Computed values

GGA-PBEsol run on strontium indium niobium oxide Sr2InNbO6 (space group #123) finished: density = 5.822 g/cm³, mean distance to the nearest neighbour = 2.143 Å, lattice constant a = 4.073 Å, lattice constant c = 8.237 Å, mean distance from the In site to its 6 nearest neighbours = 2.090 Å
r²SCAN run on MgCdGe2O4 (space group #99) finished: density = 4.789 g/cm³, mean distance to the nearest neighbour = 2.025 Å, lattice constant a = 3.650 Å, lattice constant c = 9.002 Å, mean distance from the Ge site to its 4 nearest neighbours = 1.992 Å
GGA-PBEsol run on Ca3O2Se (space group #139) finished: density = 3.514 g/cm³, mean distance to the nearest neighbour = 2.375 Å, lattice constant a = 3.769 Å, lattice constant c = 15.38 Å, mean distance from the Ca site to its first shell of neighbours = 2.558 Å
GGA-PBE run on cubic cobalt(II,III) oxide, -1.5% (001) biaxial strain finished: density = 6.119 g/cm³, mean distance to the nearest neighbour = 1.914 Å, shortest distance from Co to its first shell of neighbours = 1.913 Å, longest distance from Co to its first shell of neighbours = 1.932 Å, strain normal to the (001) plane = 1.615 % [experiment: unstrained Co3O4 (cubic, Fd-3m): density = 6.11 g/cm³ (298 K)]
GGA-PBE run on hafnium titanium vanadium nitride HfTiVN3 (space group #156) (remark: doubtful) finished: density = 8.740 g/cm³, mean distance to the nearest neighbour = 2.144 Å, lattice constant a = 3.080 Å, lattice constant c = 7.384 Å, mean distance from the V site to its 6 nearest neighbours = 2.126 Å
GGA-PBE run on gold indium antimonide Au3In3Sb2 (space group #25) finished: density = 9.303 g/cm³, mean distance to the nearest neighbour = 2.799 Å, lattice constant a = 4.951 Å, lattice constant b = 8.549 Å, lattice constant c = 4.971 Å, mean distance from the Au site to its first shell of neighbours = 2.994 Å
GGA-PBE run on pentatitanium trisilicide (space group #140) finished: density = 4.345 g/cm³, mean distance to the nearest neighbour = 2.556 Å, lattice constant a = 6.564 Å, lattice constant c = 11.48 Å, mean distance from the Ti site to its first shell of neighbours = 2.821 Å [experiment: Ti5Si3 (P63/mcm): density = 4.32 g/cm³ (pycnometry)]
GGA-PBE run on zirconium titanium silicide ZrTiSi2 (space group #47) finished: density = 4.956 g/cm³, mean distance to the nearest neighbour = 2.714 Å, lattice constant a = 3.792 Å, lattice constant b = 3.883 Å, lattice constant c = 4.443 Å, mean distance from the Zr site to its 12 nearest neighbours = 2.862 Å
GGA-PBE run on rock-salt HfC (space group Fm-3m), -3% biaxial strain in the (110) plane finished: density = 13.10 g/cm³, mean distance to the nearest neighbour = 2.259 Å, shortest distance from Hf to its first shell of neighbours = 2.259 Å, longest distance from Hf to its first shell of neighbours = 2.313 Å, strain normal to the (110) plane = 1.617 % [experiment: unstrained HfC (Fm-3m): density = 12.7 g/cm³ (ceramic, 298 K)]
GGA-PBE run on A15 V3Sb finished: density = 7.601 g/cm³, mean distance to the nearest neighbour = 2.539 Å, lattice constant a = 4.932 Å, mean distance from the V site to its 14 nearest neighbours = 2.866 Å [experiment: a = 4.941 Å (A15)]
r²SCAN run on copper indium sulfide (space group #166) finished: density = 5.696 g/cm³, mean distance to the nearest neighbour = 2.581 Å, lattice constant a = 3.703 Å, lattice constant c = 17.86 Å, mean distance from the Cu site to its 6 nearest neighbours = 2.556 Å [experiment: CuInS2 (chalcopyrite, I-42d): density = 4.71 g/cm³]
GGA-PBE run on lanthanum iron lutetium oxide LaFeLu2O6 (space group #38) finished: density = 7.890 g/cm³, mean distance to the nearest neighbour = 2.140 Å, lattice constant a = 3.671 Å, lattice constant b = 8.913 Å, lattice constant c = 8.243 Å, mean distance from the Fe site to its 7 nearest neighbours = 2.440 Å
GGA-PBE run on ruthenium molybdenum nitride RuMoN2 (space group #187) finished: density = 9.114 g/cm³, mean distance to the nearest neighbour = 2.145 Å, lattice constant a = 2.874 Å, lattice constant c = 5.734 Å, mean distance from the Ru site to its 6 nearest neighbours = 2.298 Å
GGA-PBE run on hafnium tin oxide HfSnO4 (space group #109) finished: density = 7.854 g/cm³, mean distance to the nearest neighbour = 2.093 Å, lattice constant a = 6.860 Å, lattice constant c = 6.492 Å, mean distance from the Sn site to its 6 nearest neighbours = 2.100 Å
GGA-PBEsol run on barium lead tin oxide BaPb2Sn3O9 (space group #123) finished: density = 8.498 g/cm³, mean distance to the nearest neighbour = 2.211 Å, lattice constant a = 4.093 Å, lattice constant c = 12.27 Å, mean distance from the Pb site to its 12 nearest neighbours = 2.888 Å
GGA-PBEsol run on yttrium bismuth phosphide Y2BiP3 (space group #187) finished: density = 5.664 g/cm³, mean distance to the nearest neighbour = 2.841 Å, lattice constant a = 3.927 Å, lattice constant c = 10.53 Å, mean distance from the Bi site to its 6 nearest neighbours = 2.938 Å